First-principles data

We ran r²SCAN+rVV10 on manganese ditelluride (space group P-3m1) and found that its density of states within about 0.2 eV of the Fermi level is 0.398 states/eV per atom, its mean Fermi velocity is 6.281 10⁵ m/s, its spin polarisation near the Fermi level is 65.67 %, its shear modulus (Hill average) is 14.71 GPa, its Young's modulus (Hill average) is 38.91 GPa and its elastic constant C11 is 75.13 GPa.
When BiGeTe2 (space group R-3m) is calculated with DFT-PBEsol, the density of states within about 0.2 eV of the Fermi level is 0.493 states/eV per atom and the mean Fermi velocity is 9.780 10⁵ m/s.
We ran DFT-r2SCAN on ScCaP (space group P4/nmm) and found that its density of states within about 0.2 eV of the Fermi level is 0.677 states/eV per atom, its Drude plasma energy (mean over directions) is 1.695 eV, its Drude plasma energy (in the basal plane) is 1.707 eV, its Drude plasma energy (along c) is 1.670 eV, its resistivity times mean free path, ρλ (mean over directions) is 37.04 10⁻¹⁶ Ω m² and its resistivity times mean free path, ρλ (in the basal plane) is 33.65 10⁻¹⁶ Ω m².
We ran DFT-PBEsol on MoHf2Zr (space group P4/mmm) and found that its density of states within about 0.2 eV of the Fermi level is 1.470 states/eV per atom, its mean Fermi velocity is 3.567 10⁵ m/s, its shear modulus (Hill average) is 37.81 GPa, its Young's modulus (Hill average) is 102.8 GPa, its elastic constant C11 is 203.3 GPa and its elastic constant C12 is 87.76 GPa.
When Cu3Al2 (space group I4/mmm) (on the lattice of Pd3Al2) is calculated with r²SCAN+rVV10, the density of states within about 0.2 eV of the Fermi level is 0.203 states/eV per atom.
We ran DFT-HSE06 on Sn4CuPd2 (space group R-3m) ((10-10) in-plane biaxial strain of +1.6%, no out-of-plane cell relaxation) and found that its density of states within about 0.2 eV of the Fermi level is 0.298 states/eV per atom, its energy relative to the unstrained cell is 6.231 meV/atom and its mean in-plane stress, positive in tension is 2.881 GPa.
When anti-CdI2-type dititanium oxide (+4.5% [11-20]/[1-100] shear strain) is calculated with rVV10, the density of states within about 0.2 eV of the Fermi level is 0.359 states/eV per atom, the mean Fermi velocity is 3.696 10⁵ m/s, the energy relative to the unstrained cell is 9.121 meV/atom and the shear stress is 5.187 GPa.
When YZrAs (space group P4/nmm) is calculated with DFT-r2SCAN, the density of states within about 0.2 eV of the Fermi level is 0.823 states/eV per atom, the Drude plasma energy (mean over directions) is 3.425 eV, the Drude plasma energy (in the basal plane) is 3.974 eV, the Drude plasma energy (along c) is 1.898 eV, the resistivity times mean free path, ρλ (mean over directions) is 14.91 10⁻¹⁶ Ω m² and the resistivity times mean free path, ρλ (in the basal plane) is 11.32 10⁻¹⁶ Ω m².
We ran OFR2 on Ga2PdAgTi2 (space group P-6m2) (under 12 GPa) and found that its density of states within about 0.2 eV of the Fermi level is 0.666 states/eV per atom.
When AlCuBaSi2 (space group I-4m2) is calculated with DFT-PBEsol, the density of states within about 0.2 eV of the Fermi level is 0.230 states/eV per atom, the shear modulus (Hill average) is 36.24 GPa, the Young's modulus (Hill average) is 94.29 GPa, the elastic constant C11 is 138.2 GPa, the elastic constant C12 is 39.23 GPa and the elastic constant C13 is 56.59 GPa.
When EuGe2-type barium disilicide (under 6 GPa) is calculated with DFT-r2SCAN, the density of states within about 0.2 eV of the Fermi level is 0.352 states/eV per atom, the mean Fermi velocity is 6.007 10⁵ m/s, the Drude plasma energy (mean over directions) is 4.206 eV, the Drude plasma energy (in the basal plane) is 4.545 eV, the Drude plasma energy (along c) is 3.428 eV and the resistivity times mean free path, ρλ (mean over directions) is 20.07 10⁻¹⁶ Ω m².
We ran TM on Ru3W (space group Pmm2) and found that its density of states within about 0.2 eV of the Fermi level is 0.861 states/eV per atom and its mean Fermi velocity is 4.419 10⁵ m/s.